Calculated properties

detailed balance with unit sticking on r2SCAN+rVV10//rev-vdW-DF2 gives the Al(CH3)Cl2 adsorbate on Mo(321) (remark: the same calculation in rev-vdW-DF2 missed its lab check on binding energies; some starts fell apart, so it may be short-lived) a log10 of the desorption rate constant in s⁻¹ (200 °C) of -18.8, a log10 of the desorption rate constant in s⁻¹ (300 °C) of -12.5 and a log10 of the desorption rate constant in s⁻¹ (400 °C) of -8.0.